Calculated properties

Task: estimate the PBEsol result for CsHF2 (P63/mmc, no. 194) (remark: doubtful).
Answer: hole eff. mass (directional harmonic avg.) 4.227 m_0

Task: estimate the HSE06 result for InGaZnO4 (indium gallium zinc oxide) (R3m, no. 160) ((10-10)-plane biaxial strain: +0.5%).
Answer: computed electronic band gap 3.0 eV
Measurements on unstrained InGaZnO4 (phase not stated) find a band gap of 3.4 eV.

Task: estimate the r²SCAN result for LaFeO3 (R-3c) (spins up-up-down-down) (remark: doubtful).
Answer: energy relative to the FM-initialized state -184.3 meV per Fe atom

Q: What does AM05 give for MgLaLuO4 (magnesium lanthanum lutetium oxide) (Aem2, no. 39)?
A: The electron effective mass m* is 1.28 m_0.

Q: What does PBEsol give for NaLaTi2O6 (sodium lanthanum titanium oxide) (P4/mmm, no. 123) (uniaxial strain ∥ [110]: +0.8%)?
A: The strain energy E_s is 0.582 meV/atom and the longitudinal stress in uniaxial tension (+) or compression (−) is 2.051 GPa.

Task: estimate the LDA result for Ag2Cu2TiS4 (silver copper titanium sulfide) (I-42m, no. 121).
Answer: average volume per atom 18 Å^3/atom

Task: estimate the optB88-vdW result for Mo3Se4Te2 (P3m1, no. 156) (P = 4 GPa).
Answer: computed lowest direct bandgap 0.825 eV

Q: What does rev-vdW-DF2 give for IrSnTe4 (iridium tin telluride) (P2/m, no. 10)?
A: The average volume per atom is 29 Å^3/atom.

Task: estimate the r²SCAN result for MgPd2Ga (Fm-3m).
Answer: second-order elastic constant C44 69.31 GPa and ν (Hill average) 0.389

Q: What does HSE06 give for Nb2RuIrO8 (Imm2)?
A: The largest atomic spin magnetic moment is 0.807 μ_B.

Task: estimate the HSE06 result for La3CuZrS7 (lanthanum copper zirconium sulfide) (P63, no. 173).
Answer: unit-cell parameter a 9.979 Å, c lattice constant 6.671 Å, crystallographic density D_x 4.594 g/cm^3, mean nearest-neighbor separation 2.465 Å, shortest Zr nearest-neighbour distance 2.396 Å and longest Zr–X distance (X = first-shell neighbor) 2.458 Å

Task: estimate the rVV10 result for FeNi2Ga intermetallic (P4/mmm, no. 123) (P = 5 GPa).
Answer: average volume per atom 12 Å^3/atom